Calculated properties

| Crystal | Method | Remark | Thermochemical threshold energy at 0 K [eV] |
|---|---|---|---|
| dissociative electron capture by gaseous SiF₄(NH₃) to form atomic fluorine and SiF₃(NH₃)⁻ (a loose cluster of fragments) | CCSD(T)//ωB97X-D3(BJ) | not checked against measurements | 4.69 |